First-principles data

formula & symmetry & method & result & experiment \\
\hline
C$_5$H$_{11}$N$_{13}$O$_7$ & P$\bar{1}$, #2 & r2SCAN+rVV10 & electron effective mass at 22° from the normal to the ac plane 7.6 m0; effective mass of electrons at an angle of 26° to [111] 19 m0; effective mass of electrons at an angle of 15° to [10$\bar{1}$] 33 m0 & - \\
Na$_3$Sc$_2$TiS$_6$ & C2/m, #12 & DFT-r2SCAN & electron effective mass along a direction 13° from [100] 0.85 m0; m$_e$*[010] 1.5 m0; electron m* at 13° relative to the a–b plane normal 1.8 m0 & - \\
PtSnF$_6$ & C2/m, #12 & r2SCAN+rVV10 & m$_e$*[010] 1.1 m0; effective mass of electrons at an angle of 2° to the crystallographic c axis 3.2 m0; electron mass in a direction 2° away from the perpendicular to the b–c plane 30 m0 & - \\
SrDyIO$_6$ & P$\bar{3}$1c, #163 & DFT-r2SCAN & electron effective mass in the ab plane 0.64 m0; electron m* (∥ c) 0.90 m0 & - \\
LiICl$_6$ & C2/m, #12 & r2SCAN+rVV10 & effective mass of electrons at an angle of 2° to the crystallographic c axis 0.47 m0; electron mass in a direction 2° away from the perpendicular to the b–c plane 4.0 m0; m$_e$*[010] 4.2 m0 & - \\
Na2AgSnCl8 & P-1 & r2SCAN+rVV10 & effective mass of electrons at an angle of 20° to [1$\bar{1}$0] 11 m0; electron m* at 17° relative to the a–b plane normal 17 m0 & - \\
SrPuO$_5$ & C2/c, #15 & DFT-r2SCAN & electron m* (∥ c) 8.4 m0 & - \\
CaMg2Ga2N4 & Cm & DFT-r2SCAN & electron m* at 20° relative to the a–b plane normal 0.20 m0; m$_e$*[010] 0.23 m0; m$_e$* along [10$\bar{1}$] 0.27 m0 & - \\
RuSiP$_3$O$_{11}$ & R$\bar{3}$c, #167 & DFT-r2SCAN & electron effective mass in the ab plane 46 m0 & - \\
SrBiO3 & C2/m & DFT-r2SCAN & conduction-band effective mass normal to the (001) plane 0.20 m0; m$_e$*[010] 0.49 m0; electron effective mass along a 0.58 m0 & - \\
KYS$_2$ & R$\bar{3}$m, #166 & r2SCAN+rVV10 & electron effective mass in the ab plane 0.52 m0; electron m* (∥ c) 0.73 m0 & - \\
Sb2Se3 & P21/m & r2SCAN+rVV10 & m$_e$*[010] 0.14 m0; electron m* at 31° relative to the a–b plane normal 0.21 m0; electron effective mass along a direction 31° from [100] 0.39 m0 & Sb2Se3 (Pnma): electron mass 2.2 m_e \\
CdTaO$_3$F & P2$_1$/m, #11 & DFT-r2SCAN & electron effective mass along a direction 3° from [100] 0.52 m0; m$_e$*[010] 0.58 m0; electron m* at 3° relative to the a–b plane normal 1.2 m0 & - \\
Ca$_2$PbSnTe$_4$ & I4/mmm, #139 & r2SCAN+rVV10 & electron effective mass in the ab plane 0.13 m0; electron m* (∥ c) 0.66 m0 & - \\
RbAg(NO$_3$)$_2$ & P2$_1$/c, #14 & DFT-r2SCAN & m$_e$*[010] 1.4 m0; effective mass of electrons at an angle of 5° to [101] 3.2 m0; electron effective mass along a direction 21° from [100] 6.0 m0 & - \\
BaGeS$_3$ & P2$_1$/c, #14 & r2SCAN+rVV10 & m$_e$*[010] 0.51 m0; effective mass of electrons at an angle of 4° to [10$\bar{1}$] 0.65 m0; electron mass in a direction 29° away from the perpendicular to the b–c plane 1.7 m0 & - \\
C40 MoSi$_2$ & - & DFT-r2SCAN & electron effective mass in the ab plane 0.42 m0; electron m* (∥ c) 0.52 m0 & - \\
CuFeTeO$_6$ & P4$_2$nm, #102 & r2SCAN+U & electron effective mass in the ab plane 0.49 m0; electron m* (∥ c) 4.8 m0 & - \\
C$_{22}$H$_{16}$CoN$_{14}$S$_2$ & P$\bar{1}$, #2 & r2SCAN+rVV10 & electron effective mass along a 10 m0; effective mass of electrons at an angle of 12° to [1$\bar{1}$$\bar{1}$] 41 m0 & - \\
Tl2MgF4 & I4/mmm & DFT-r2SCAN & electron effective mass in the ab plane 0.39 m0; electron m* (∥ c) 0.70 m0 & - \\
YSbO$_4$ & I4$_1$/a, #88 & DFT-r2SCAN & electron effective mass in the ab plane 0.43 m0; electron m* (∥ c) 0.49 m0 & - \\
β-AgVO$_3$ & Cm, #8 & DFT-r2SCAN & electron m* at 6° relative to the a–b plane normal 2.7 m0; m$_e$*[010] 3.5 m0; electron effective mass along a direction 6° from [100] 13 m0 & - \\
NaMo$_3$O$_8$ & C2/m, #12 & r2SCAN+U & m$_e$*[010] 1.1 m0; electron mass in a direction 3° away from the perpendicular to the b–c plane 2.2 m0; effective mass of electrons at an angle of 3° to the crystallographic c axis 10 m0 & - \\
CaAl$_2$SiN$_4$ & Pmn2$_1$, #31 & DFT-r2SCAN & electron effective mass along a 0.38 m0; electron m* (∥ c) 0.46 m0; m$_e$*[010] 0.51 m0 & - \\
BaCeW$_2$N$_6$ & Amm2, #38 & DFT-r2SCAN & electron effective mass along a 0.17 m0; m$_e$*[010] 0.20 m0; electron m* (∥ c) 7.5 m0 & - \\
C$_{15}$H$_{21}$BrO$_2$ & P2$_1$, #4 & r2SCAN+rVV10 & electron effective mass along a 1.4 m0; m$_e$*[010] 21 m0 & - \\
Cs$_2$Mn(SeO$_4$)$_2$·6H$_2$O & P2$_1$/c, #14 & r2SCAN+U & effective mass of electrons at an angle of 2° to [10$\bar{1}$] 0.58 m0; effective mass of electrons at an angle of 24° to [101] 0.60 m0; m$_e$*[010] 0.62 m0 & - \\
LiGd3SiS7 & P63 & DFT-r2SCAN & electron effective mass in the ab plane 1.6 m0; electron m* (∥ c) 1.1 m0 & - \\
CsRb$_2$TlCl$_6$ & R$\bar{3}$, #148 & r2SCAN+rVV10 & electron effective mass in the ab plane 1.4 m0; electron m* (∥ c) 1.5 m0 & - \\
K$_2$WSe$_4$ & Pnma, #62 & r2SCAN+rVV10 & m$_e$*[010] 0.53 m0; electron m* (∥ c) 1.2 m0; electron effective mass along a 1.8 m0 & - \\
GaCrRuO6 & P42nm & r2SCAN+U & electron effective mass in the ab plane 3.5 m0; electron m* (∥ c) 3.9 m0 & - \\
AuCrO$_2$ & R$\bar{3}$m, #166 & r2SCAN+U & electron effective mass in the ab plane 0.86 m0; electron m* (∥ c) 0.83 m0 & - \\